{"compound": "OH-terminated α-cristobalite SiO2(101) with 4.9 OH nm⁻² as single silanols", "system": "reaction Y-O-H* + Zr(NMe2)4 → Y-O-Zr(NMe2)3* + HNMe2 (next cycle's ligand exchange; following O-H* + YCp3 → O-Y(C5H5)2* + CpH and then O-Y(C5H5)2* + H2O → O-Y(C5H5)(OH)* + CpH and then O-Y(C5H5)(OH)* + H2O → O-Y(OH)2* + CpH; the grafted Y is bonded to three O and one OH of the surface), 1.63 nm² supercell", "method": "r2SCAN+rVV10", "remark": "this method missed its lab check on barriers; a barrierless path may exist; a lower path may exist; a surface group had already gained or lost an atom, unlike in the equation; the starting fragment isn't quite the equation's", "forward barrier from the adsorbed state [eV]": 0.48, "E(TS) − E(separated reactants) [eV]": -1.56, "reverse activation energy relative to the adsorbed products [eV]": 0.89, "overall barrier E_b (biggest climb from any state to a downstream state, up to and including desorption) [eV]": 0.98}